Within DFT-LDA, tetragonal Zr2N2O [I4/mmm] (at 3 GPa) (remark: without LO-TO splitting) is found to have a top zone-centre optical mode of 803 1/cm.
Within PET-OMat-S+D3(BJ) (machine-learned potential), monoclinic Ga2In2AsSb3 [Pm] (biaxial ε_∥ = -3%, (100) plane) is found to have an energy difference ΔE with respect to the unstrained lattice of 18.11 meV atom⁻¹ and an average in-plane stress (σ_xx + σ_yy)/2 (tensile > 0) of -3.297 GPa.
trigonal indium aluminum nitride (InAl3N4) [P3m1] (at 5 GPa) was studied in GGA-PBEsol, where its low-frequency dielectric constant equals 9.5.
orthorhombic barium strontium ruthenium oxide (BaSrRu2O6) [Amm2] was studied in GGA-PBEsol, where its distance from Sr to its farthest first-shell neighbor equals 2.599 Å.
Within DFT-LDA, Ge3N4 [P31c] (+4.5% biaxial strain in the (0001) plane) is found to have an ε_zz (z normal to the (0001) plane) of -2.759 %.
Within GGA-PBEsol, ZrWTi2C4 [R-3m] (-3% biaxial strain in the (0001) plane) is found to have an a-axis length of 3.017 Å, a lattice constant c of 31.17 Å, a crystal density of 8.493 g/cm³, a mean nearest-neighbour (NN) spacing of 2.149 Å, a shortest Ti–neighbor distance in the first coordination shell of 2.120 Å and a distance from Ti to its farthest first-shell neighbor of 2.161 Å.
alpha-titanium monoxide (biaxial ε_∥ = -1%, (001) plane) was studied in DFT-LDA (remark: doubtful), where its average DOS within approximately ±0.2 eV of the Fermi level equals 0.398 states/eV per atom.
Within MACE-MPA-0 (machine-learned potential), Fe3Co2Cu7 [P-4m2] (remark: without LO-TO splitting) is found to have a top zone-centre optical mode of 246 1/cm.